First-principles data

DFT-PBE gives a film with its surfaces parallel to the (110) planes of CdS (approximately 15 Å thick) a calculated band gap of 1.41 eV.
PBE+D3(BJ) predicts that Te substituting for I in InVP2I2 (P-6m2) (1 in 8) (remark: doubtful) has a lattice constant c of 12.36 Å.
DFT-PBEsol predicts that WAlN2 (11-20) (No. 156) (film 7.4 angstroms in thickness) has a work function of 3.69 eV.
PET-OMat-S (machine-learned potential) gives Cd3SSeTe (No. 156) an elastic constant C44 of 10.66 GPa and a Poisson's ratio (Hill average) of 0.355.
DFT-PBEsol predicts that Rb4B4Se9S3 (P1) has a formation energy of -0.60 eV/atom.
DFT-PBEsol gives Pd2PtCo3O6 (C2/m) a density of 9.349 g/cm³, a mean distance to the nearest neighbour of 1.909 Å, a lattice constant a of 4.870 Å, a lattice constant b of 8.434 Å, a lattice constant c of 6.107 Å and a β of the conventional cell of 105.4 °.
PBE0@PBE predicts that an ultrathin sheet of ordered SnS1.5Se0.5 (No. 8) (1-layer slab) (remark: doubtful) has an ionization energy of 7.12 eV.
rev-vdW-DF2 predicts that an ultrathin sheet of GeSb2Te4 (No. 160) (2 ML) (remark: doubtful) has a work function of 5.29 eV.
rVV10 gives a neutral vacant Ge site (site 5 of 5) in ordered Si0.125Ge0.875 (No. 25) (silicon-rich, 32 atoms/cell) (remark: doubtful: it includes the strain energy of another functional's geometry) a formation energy of 2.59 eV.
DFT (LDA) gives an ultrathin sheet of CdCl2 (No. 166) (4 ML) an ionization energy of 8.11 eV.
DFT (r2SCAN) predicts that rutile TiO2 (100) (No. 136) (film 13.9 angstroms in thickness) has an electron affinity of 5.40 eV. In experiments on TiO2 (rutile, P42/mnm), the electron affinity is 3.9 eV (approximate).
DFT-PBEsol predicts that ordered AlP0.5As0.5 (11-20) (No. 160) (film 3.9 angstroms in thickness) has an ionization energy of 5.85 eV.